Simulation summary

## CH3CH2I* → C2H5* + I* on Mo(110) precovered with 5.3 I/nm², 1.12 nm² cell
harmonic transition-state theory on RPBE//rev-vdW-DF2 results
remark: any barrier to entering the layer is left out
common logarithm of the reaction probability per surface collision from the gas phase at 300 °C, layer blocking not included: -14.8

## Si, indium–nickel complex (In_Si–Ni_i), charge -1, atom: Si with 3 Si at 2.32 to 2.33 Å and 1 In at 2.53 Å, 2.5 Å from the defect
r2SCAN ΔSCF results
remark: such values missed their lab check; one k-point can split like atoms by about 0.3 eV; the frozen core may make Si's shifts 10 to 20% too large
ΔBE(Si 2p) vs. defect-free bulk: -0.84 eV
Si 2p BE shift due to initial-state effects, relative to the perfect lattice: -0.76 eV
final-state term of the Si 2p CLS (referenced to the defect-free bulk): -0.08 eV